Calculated properties

optB88-vdW predicts that a neutral Si vacancy (9-fold site) in HfReSi (P31m) (27-atom cell, from the pure elements) (remark: doubtful: it includes the strain energy of another functional's geometry) has a defect formation energy of 3.82 eV. DFT (r2SCAN) predicts that a neutral boron interstitial defect in hexagonal nickel(II) telluride (+0.5% biaxial (0001) strain, 32-atom supercell, Te-rich conditions) has a defect formation energy of 2.89 eV. DFT (PBE) predicts that a neutral vacant sulfur site (next to 3 Cr and 1 Cu) in cubic CuAlCr4S8 (F-43m) (pure-element reservoirs, 28-atom supercell) has a defect formation energy of 2.96 eV. DFT (PBEsol) gives a neutral vacant carbon site (next to 4 Ta and 2 V) in tetragonal VTaC2 (P4/mmm) (pure-element reservoirs, 32-atom supercell) (remark: doubtful: it includes the strain energy of another functional's geometry) a defect formation energy of 0.58 eV. TPSS predicts that a neutral antimony self-interstitial in rhombohedral antimony (R-3m) (pure-element reservoirs, 32-atom supercell) (remark: doubtful: it includes the strain energy of another functional's geometry) has a defect formation energy of 3.24 eV. PET-OMat-S (machine-learned potential) gives a neutral Au-on-Sn antisite in AuSn (Cmcm) (under -1.5% of biaxial strain in the (11-20) plane, 32-atom cell, Sn-rich) a defect formation energy of 0.72 eV. PET-OMat-S (machine-learned potential) predicts that a neutral zinc-on-scandium antisite in orthorhombic ScZnAlO4 (Imma) (pure-element reservoirs, 28-atom supercell) has a defect formation energy of 6.51 eV. DFT (PBE) gives a neutral silicon-on-platinum antisite in orthorhombic HfPtSi (Pnma) (pure-element reservoirs, 24-atom supercell) a defect formation energy of 2.35 eV. DFT (PBEsol) predicts that a neutral Co vacancy in Fe5Co3 (Im-3m) (32-atom cell, Co-rich) has a defect formation energy of 1.97 eV. DFT (r2SCAN) gives a neutral Ga-on-Al antisite (site 2 of 3) in GaAl3O6 (R3) (40-atom cell, from the pure elements) (remark: doubtful: it includes the strain energy of another functional's geometry) a defect formation energy of 3.14 eV. PW91 gives a neutral vacant magnesium site in trigonal ordered Mg0.5Zn0.5Te (P3m1) (pure-element reservoirs, 36-atom supercell) (remark: doubtful: it includes the strain energy of another functional's geometry) a defect formation energy of 3.06 eV. revPBE+D3(BJ) gives a neutral oxygen interstitial defect in rhombohedral MgSi2 (R-3m) (48-site supercell, μ_Mg at the Mg-rich limit) (remark: doubtful: it includes the strain energy of another functional's geometry) a defect formation energy of -4.00 eV. optB88-vdW predicts that a neutral vacant silicon site (site 1 of 2) in monoclinic GeSi2N4 (P21/m) (pure-element reservoirs, 28-atom supercell) (remark: doubtful: it includes the strain energy of another functional's geometry) has a defect formation energy of 11.04 eV. r2SCAN+D3(BJ)-ATM gives a neutral vacant oxygen site (next to 1 Hf and 3 Mg) in monoclinic ordered Mg2Hf0.5Ti0.5O4 (C2/m) (pure-element reservoirs, 28-atom supercell) (remark: doubtful: it includes the strain energy of another functional's geometry) a defect formation energy of 7.10 eV. SevenNet-l3i5+D3(BJ) (machine-learned potential) gives a neutral vacant oxygen site (site 1 of 4) in trigonal ordered Cd0.25Zn0.75O (P3m1) (pure-element reservoirs, 32-atom supercell) a defect formation energy of 4.17 eV. DFT (r2SCAN) gives a neutral cadmium-on-zinc antisite in tetragonal ordered Cd0.25Hg0.5Zn0.25Te (I-4) (pure-element reservoirs, 32-atom supercell) a defect formation energy of 0.05 eV.